{"formula": "Cu2AuIn", "sg": "F-43m", "xc": "WC", "computed E_gap [eV]": 0.0}
{"formula": "Ga7P3Sb4", "sg": "Imm2", "xc": "PBEsol+D3(BJ)", "computed E_gap [eV]": 0.2}